Computed values

Calculations on Ti at the In position (Ti<sub>In</sub>) in cubic indium oxide (+1 charge state, on the C2 indium site) with HSE06 hybrid DFT yield an on-site force constant of Ti along the softest direction of 18.7 eV/Å², an on-site force constant of Ti along the intermediate principal axis of 19.6 eV/Å² and an on-site force constant of Ti along the stiffest direction of 20.2 eV/Å².
Calculations on Ti at the Hf position (Ti<sub>Hf</sub>) in baddeleyite-type hafnium oxide (charge state q = 0) with r2SCAN meta-GGA yield an on-site force constant of Ti along the softest direction of 17.4 eV/Å², an on-site force constant of Ti along the intermediate principal axis of 19.1 eV/Å² and an on-site force constant of Ti along the stiffest direction of 20.6 eV/Å².
Calculations on a Ti interstitial (Ti<sub>i</sub>) in diamond (carbon) (charge state q = 0) with HSE06 hybrid DFT (remark: from a small supercell, whose images affect the defect strongly) yield an on-site force constant of Ti along the softest direction of 56.1 eV/Å², an on-site force constant of Ti along the intermediate principal axis of 56.1 eV/Å² and an on-site force constant of Ti along the stiffest direction of 111 eV/Å².
Calculations on Ti at the Al position (Ti<sub>Al</sub>) in wurtzite aluminum nitride (charge-neutral, 1 unpaired spin) with HSE06 hybrid DFT yield an on-site force constant of Ti along the softest direction of 15.5 eV/Å², an on-site force constant of Ti along the intermediate principal axis of 21.1 eV/Å² and an on-site force constant of Ti along the stiffest direction of 21.1 eV/Å².
With DFT (PBEsol), we obtain for Ti at the Al position (Ti<sub>Al</sub>) in zinc-blende aluminum arsenide in F-43m (charge state +1) a Ti self-force constant (same in all directions) of 12.0 eV/Å².
Calculations on Ti on B's site in cubic BAs in F-43m (neutral, 1 unpaired electron, Ti relaxed off the site, like an interstitial beside a vacancy) with r2SCAN meta-GGA (remark: rough, as its electronic state depends on the k-points) yield an on-site force constant of Ti along the softest direction of 16.9 eV/Å², an on-site force constant of Ti along the intermediate principal axis of 19.5 eV/Å² and an on-site force constant of Ti along the stiffest direction of 23.4 eV/Å².
With HSE06 hybrid DFT, we obtain for Ti at the Si position (Ti<sub>Si</sub>) in 3C-silicon carbide (charge state q = 0) (remark: from a small supercell, whose images affect the defect strongly) a Ti self-force constant (same in all directions) of 25.3 eV/Å².
Calculations on Ti on Ga's site in wurtzite GaN in P63mc (charge +1) with HSE06 hybrid DFT (remark: from a small supercell, whose images affect the defect strongly) yield an on-site force constant of Ti along the softest direction of 25.6 eV/Å², an on-site force constant of Ti along the intermediate principal axis of 28.7 eV/Å² and an on-site force constant of Ti along the stiffest direction of 28.7 eV/Å².